H transfer from adsorbed cyclo[CH<sub>2</sub>CH<sub>2</sub>CH<sub>2</sub>CHCHCH] to the Ru(10-15) surface to form adsorbed chd, chd: 1,3-cyclohexadiene | rev-vdW-DF2 | breaking C-H bond distance at the TS 1.50 angstrom | magnitude of the imaginary frequency at the transition state in the rigid-slab approximation 784 cm⁻¹ | q<sub>ads</sub>(TS), net Bader charge -0.24 e | change in forward activation energy on including zero-point energy -0.14 eV